| compound | system | functional | remark | energy of the transition state relative to the gas-phase reactant [eV] |
|---|---|---|---|---|
| the reaction HCOOH* → COOH* + H* on Ru(0001) precovered with 5.9 Cl per nm² | 1.02 nm² cell | optB88-vdW//rev-vdW-DF2 | the same calculation in rev-vdW-DF2 missed its lab check on clean surfaces' barriers; any barrier to entering the layer is left out | -0.15 |
| (CH3)3CNH2* decomposition to (CH3)3CNH* and H* on the (110) face of molybdenum carrying 2.3 acetylacetonate groups per square nanometer | 1.75 nm² cell, acac: acetylacetonate | rev-vdW-DF2 | this method missed its lab check on clean surfaces' barriers; the layer has a lower arrangement that the search missed; the barrier may be too high, as the path starts above the reactants' lowest state; any barrier to entering the layer is left out | 0.15 |